Simulation summary

| crystal | space group | system | method | result |
|---|---|---|---|---|
| C2 Hf2 N3 Ti3 | I4/mmm | under biaxial strain of +1.6% in the (001) plane | LAK | mean density of states in a window of roughly ±0.2 eV centred on EF 0.356 states/eV per atom; strain-induced change in total energy 9.160 meV atom⁻¹; half-trace of the in-plane stress tensor (compression negative) 8.561 GPa |
| Ga2 Se1 Te2 | - | two-dimensional structure, lattice parameters set to Sb2SeTe2 values | DFT-PBEsol | mean density of states in a window of roughly ±0.2 eV centred on EF 0.676 states/eV per atom |
| Hf1 Nb1 O4 | R-3m | - | RPBE+U | mean density of states in a window of roughly ±0.2 eV centred on EF 1.024 states/eV per atom |
| α-Zr | P63/mmc | at 4 GPa | DFT-r2SCAN | mean density of states in a window of roughly ±0.2 eV centred on EF 0.830 states/eV per atom; average Fermi velocity 3.837 10⁵ m/s |
| ZrTiSe4 | P2/m | -1% biaxial strain in the (100) plane | DFT-r2SCAN | mean density of states in a window of roughly ±0.2 eV centred on EF 0.152 states/eV per atom |
| Au5 Sn1 | R32 | under biaxial strain of +0.75% in the (0001) plane | DFT-PBEsol | mean density of states in a window of roughly ±0.2 eV centred on EF 0.277 states/eV per atom |
| Bi1 Cu1 H4 | Cmmm | - | PBE+D3(BJ) | mean density of states in a window of roughly ±0.2 eV centred on EF 0.219 states/eV per atom |
| hexagonal FeSe | - | - | revTPSS | mean density of states in a window of roughly ±0.2 eV centred on EF 0.989 states/eV per atom; average Fermi velocity 3.229 10⁵ m/s; spin polarisation near the Fermi level -42.18 %; largest atomic spin magnetic moment 2.426 μ_B |